Computed values

[r²SCAN] CrB-type ZrSi: Eliashberg coupling constant λ = 0.17, relative contribution of the three lowest phonon branches to λ = 33 %, superconducting transition temperature = 0.00 K, superconducting Tc from anisotropic theory = 0.00 K, phonon-enhanced Sommerfeld coefficient = 1.3 mJ/(K² mol of formula units), N(EF) for both spins = 0.24 per eV per atom